DFT results

HSE06 (relaxed in HSE06) predicts that V_O in low-density a-InGaZnO₄ (4.75 g/cm³) (N = 168 atoms, sample 3) (remark: a learned potential made the glass; not checked against measurements; the RPA puts such levels lower in energy) has a transition level below conduction band (+2/0, between each charge's most stable site) of 0.20 eV.